reaction Rh(C2H4)2(acac)* + H* → Rh(C2H4)2* + Hacac* on Rh(111), Hacac: acetylacetone (enol), acac: acetylacetonate | optB88-vdW//rev-vdW-DF2 (remark: the same calculation in rev-vdW-DF2 missed its lab check; only an estimate, as no saddle converged) | E_act vs. separately adsorbed reactants 0.93 eV
conversion of SiH₄* and Cl* into SiH₃* and HCl* over the silicon-terminated (101̄1) facet of hexagonal MoSi₂ | RPBE//rev-vdW-DF2 | E_act vs. separately adsorbed reactants 1.70 eV
the reaction N(CH3)2* + O* → CH3NCH2* + OH* on Ru(0001) | optB88-vdW//rev-vdW-DF2 (remark: the same calculation in rev-vdW-DF2 missed its lab check) | E_act vs. separately adsorbed reactants 1.45 eV
MoF₆* + B* → MoF₅* + BF* on Mo(110) predosed to 23.2 B per nm², 1.12 nm² cell | optB88-vdW//rev-vdW-DF2 (remark: the same calculation in rev-vdW-DF2 missed its lab check on clean surfaces' barriers; only an estimate, as no saddle converged; the top lies below the separated reactants or products) | E_act vs. separately adsorbed reactants -0.17 eV